Calculated properties

MACE-MPA-0 (machine-learned potential) predicts that the Ni2Ti2GeSi(100) surface (#31) (7.3 Å film) has a γ_surf of 2.2 J/m².